Relaxed structures from a DFT study of CuAl2 (I4/mcm); C16 structure, in tension along [110]

They can include metastable forms, forms that only their symmetry keeps from distorting, and reference structures, such as a clean host or a free molecule. Many lattices were held, and may come from another functional.

The crystal (CuAl2), relaxed in r2SCAN with its tensile strain held at 1% and its other strains free:
{"group": "Fmmm", "cell": {"a": 4.795, "b": 8.445, "c": 8.55}, "sites": [["Al", "8h", 0, 0.16, 0.5], ["Al", "8i", 0, 0, 0.1585], ["Cu", "8f", 0.25, 0.25, 0.25]]}

The crystal (CuAl2), relaxed in r2SCAN with its tensile strain held at 2.5% and its other strains free:
{"group": "Fmmm", "cell": {"a": 4.777, "b": 8.413, "c": 8.677}, "sites": [["Al", "8h", 0, 0.1608, 0.5], ["Al", "8i", 0, 0, 0.1572], ["Cu", "8f", 0.25, 0.25, 0.25]]}

The crystal (CuAl2), relaxed in r2SCAN with its tensile strain held at 5% and its other strains free:
{"group": "Fmmm", "cell": {"a": 4.745, "b": 8.349, "c": 8.888}, "sites": [["Al", "8h", 0, 0.162, 0.5], ["Al", "8i", 0, 0, 0.1548], ["Cu", "8f", 0.25, 0.25, 0.25]]}

The crystal (CuAl2), relaxed in r2SCAN with its tensile strain held at 7.5% and its other strains free:
{"group": "Fmmm", "cell": {"a": 4.739, "b": 8.267, "c": 9.1}, "sites": [["Al", "8h", 0, 0.1637, 0.5], ["Al", "8i", 0, 0, 0.1529], ["Cu", "8f", 0.25, 0.25, 0.25]]}

The crystal (CuAl2), relaxed in r2SCAN with its tensile strain held at 10% and its other strains free:
{"group": "Fmmm", "cell": {"a": 4.758, "b": 8.165, "c": 9.312}, "sites": [["Al", "8h", 0, 0.1659, 0], ["Al", "8i", 0, 0, 0.3486], ["Cu", "8f", 0.25, 0.25, 0.25]]}

The crystal (CuAl2), relaxed in r2SCAN with its tensile strain held at 12.5% and its other strains free:
{"group": "Fmmm", "cell": {"a": 4.771, "b": 8.066, "c": 9.523}, "sites": [["Al", "8h", 0, 0.1675, 0], ["Al", "8i", 0, 0, 0.3509], ["Cu", "8f", 0.25, 0.25, 0.25]]}

The crystal (CuAl2), relaxed in r2SCAN with its tensile strain held at 15% and its other strains free:
{"group": "Fmmm", "cell": {"a": 4.761, "b": 7.962, "c": 9.735}, "sites": [["Al", "8h", 0, 0.169, 0], ["Al", "8i", 0, 0, 0.3536], ["Cu", "8f", 0.25, 0.25, 0.25]]}

The crystal (CuAl2), relaxed in r2SCAN with its tensile strain held at 17.5% and its other strains free:
{"group": "Fmmm", "cell": {"a": 4.771, "b": 7.844, "c": 9.947}, "sites": [["Al", "8h", 0, 0.1705, 0], ["Al", "8i", 0, 0, 0.3553], ["Cu", "8f", 0.25, 0.25, 0.25]]}

The crystal (CuAl2), relaxed in r2SCAN with its tensile strain held at 20% and its other strains free:
{"group": "Fmmm", "cell": {"a": 4.792, "b": 7.73, "c": 10.158}, "sites": [["Al", "8h", 0, 0.1724, 0], ["Al", "8i", 0, 0, 0.358], ["Cu", "8f", 0.25, 0.25, 0.25]]}

The crystal (CuAl2), relaxed in r2SCAN with its tensile strain held at 22.5% and its other strains free:
{"group": "Fmmm", "cell": {"a": 4.787, "b": 7.673, "c": 10.37}, "sites": [["Al", "8h", 0, 0.1732, 0], ["Al", "8i", 0, 0, 0.3605], ["Cu", "8f", 0.25, 0.25, 0.25]]}

The crystal (CuAl2), relaxed in r2SCAN with its tensile strain held at 27.5% and its other strains free:
{"group": "Fmmm", "cell": {"a": 4.775, "b": 7.527, "c": 10.793}, "sites": [["Al", "8h", 0, 0.1744, 0], ["Al", "8i", 0, 0, 0.3664], ["Cu", "8f", 0.25, 0.25, 0.25]]}

The crystal (CuAl2), relaxed in r2SCAN with its tensile strain held at 26.25% and its other strains free:
{"group": "Fmmm", "cell": {"a": 4.739, "b": 7.633, "c": 10.687}, "sites": [["Al", "8h", 0, 0.1735, 0], ["Al", "8i", 0, 0, 0.3634], ["Cu", "8f", 0.25, 0.25, 0.25]]}

The crystal (CuAl2), relaxed in r2SCAN with its tensile strain held at 25% and its other strains free:
{"group": "Fmmm", "cell": {"a": 4.751, "b": 7.656, "c": 10.581}, "sites": [["Al", "8h", 0, 0.1733, 0], ["Al", "8i", 0, 0, 0.3621], ["Cu", "8f", 0.25, 0.25, 0.25]]}

The crystal (CuAl2), relaxed in PBEsol with its tensile strain held at 1% and its other strains free:
{"group": "Fmmm", "cell": {"a": 4.814, "b": 8.462, "c": 8.566}, "sites": [["Al", "8h", 0, 0.1597, 0], ["Al", "8i", 0, 0, 0.3415], ["Cu", "8f", 0.25, 0.25, 0.25]]}

The crystal (CuAl2), relaxed in PBEsol with its tensile strain held at 2.5% and its other strains free:
{"group": "Fmmm", "cell": {"a": 4.798, "b": 8.431, "c": 8.693}, "sites": [["Al", "8h", 0, 0.1604, 0], ["Al", "8i", 0, 0, 0.3428], ["Cu", "8f", 0.25, 0.25, 0.25]]}

The crystal (CuAl2), relaxed in PBEsol with its tensile strain held at 5% and its other strains free:
{"group": "Fmmm", "cell": {"a": 4.766, "b": 8.375, "c": 8.905}, "sites": [["Al", "8h", 0, 0.1613, 0], ["Al", "8i", 0, 0, 0.3449], ["Cu", "8f", 0.25, 0.25, 0.25]]}

The crystal (CuAl2), relaxed in PBEsol with its tensile strain held at 7.5% and its other strains free:
{"group": "Fmmm", "cell": {"a": 4.751, "b": 8.313, "c": 9.117}, "sites": [["Al", "8h", 0, 0.1625, 0], ["Al", "8i", 0, 0, 0.3465], ["Cu", "8f", 0.25, 0.25, 0.25]]}

The crystal (CuAl2), relaxed in PBEsol with its tensile strain held at 10% and its other strains free:
{"group": "Fmmm", "cell": {"a": 4.76, "b": 8.222, "c": 9.329}, "sites": [["Al", "8h", 0, 0.1644, 0.5], ["Al", "8i", 0, 0, 0.1523], ["Cu", "8f", 0.25, 0.25, 0.25]]}

The crystal (CuAl2), relaxed in PBEsol with its tensile strain held at 12.5% and its other strains free:
{"group": "Fmmm", "cell": {"a": 4.759, "b": 8.134, "c": 9.541}, "sites": [["Al", "8h", 0, 0.1662, 0.5], ["Al", "8i", 0, 0, 0.1505], ["Cu", "8f", 0.25, 0.25, 0.25]]}

The crystal (CuAl2), relaxed in PBEsol with its tensile strain held at 17.5% and its other strains free:
{"group": "Fmmm", "cell": {"a": 4.761, "b": 7.902, "c": 9.965}, "sites": [["Al", "8h", 0, 0.1692, 0], ["Al", "8i", 0, 0, 0.3531], ["Cu", "8f", 0.25, 0.25, 0.25]]}

The crystal (CuAl2), relaxed in PBEsol with its tensile strain held at 15% and its other strains free:
{"group": "Fmmm", "cell": {"a": 4.748, "b": 8.041, "c": 9.753}, "sites": [["Al", "8h", 0, 0.1674, 0.5], ["Al", "8i", 0, 0, 0.1485], ["Cu", "8f", 0.25, 0.25, 0.25]]}

The crystal (CuAl2), relaxed in RPBE with its tensile strain held at 1% and its other strains free:
{"group": "Fmmm", "cell": {"a": 4.906, "b": 8.607, "c": 8.714}, "sites": [["Al", "8h", 0, 0.1588, 0.5], ["Al", "8i", 0, 0, 0.1575], ["Cu", "8f", 0.25, 0.25, 0.25]]}

The crystal (CuAl2), relaxed in RPBE with its tensile strain held at 2.5% and its other strains free:
{"group": "Fmmm", "cell": {"a": 4.891, "b": 8.574, "c": 8.843}, "sites": [["Al", "8h", 0, 0.1595, 0.5], ["Al", "8i", 0, 0, 0.1561], ["Cu", "8f", 0.25, 0.25, 0.25]]}

The crystal (CuAl2), relaxed in RPBE with its tensile strain held at 5% and its other strains free:
{"group": "Fmmm", "cell": {"a": 4.861, "b": 8.513, "c": 9.059}, "sites": [["Al", "8h", 0, 0.1607, 0.5], ["Al", "8i", 0, 0, 0.1538], ["Cu", "8f", 0.25, 0.25, 0.25]]}

The crystal (CuAl2), relaxed in RPBE with its tensile strain held at 7.5% and its other strains free:
{"group": "Fmmm", "cell": {"a": 4.852, "b": 8.433, "c": 9.275}, "sites": [["Al", "8h", 0, 0.1622, 0.5], ["Al", "8i", 0, 0, 0.1519], ["Cu", "8f", 0.25, 0.25, 0.25]]}

The crystal (CuAl2), relaxed in RPBE with its tensile strain held at 10% and its other strains free:
{"group": "Fmmm", "cell": {"a": 4.877, "b": 8.304, "c": 9.49}, "sites": [["Al", "8h", 0, 0.165, 0], ["Al", "8i", 0, 0, 0.35], ["Cu", "8f", 0.25, 0.25, 0.25]]}

The crystal (CuAl2), relaxed in RPBE with its tensile strain held at 12.5% and its other strains free:
{"group": "Fmmm", "cell": {"a": 4.882, "b": 8.211, "c": 9.706}, "sites": [["Al", "8h", 0, 0.1666, 0], ["Al", "8i", 0, 0, 0.3526], ["Cu", "8f", 0.25, 0.25, 0.25]]}

The crystal (CuAl2), relaxed in RPBE with its tensile strain held at 15% and its other strains free:
{"group": "Fmmm", "cell": {"a": 4.879, "b": 8.106, "c": 9.922}, "sites": [["Al", "8h", 0, 0.1681, 0], ["Al", "8i", 0, 0, 0.3546], ["Cu", "8f", 0.25, 0.25, 0.25]]}

The crystal (CuAl2), relaxed in RPBE with its tensile strain held at 17.5% and its other strains free:
{"group": "Fmmm", "cell": {"a": 4.968, "b": 7.836, "c": 10.137}, "sites": [["Al", "8h", 0, 0.1723, 0], ["Al", "8i", 0, 0, 0.3588], ["Cu", "8f", 0.25, 0.25, 0.25]]}

The crystal (CuAl2), relaxed in RPBE with its tensile strain held at 13.7% and its other strains free:
{"group": "Fmmm", "cell": {"a": 4.879, "b": 8.163, "c": 9.809}, "sites": [["Al", "8h", 0, 0.1674, 0], ["Al", "8i", 0, 0, 0.3537], ["Cu", "8f", 0.25, 0.25, 0.25]]}
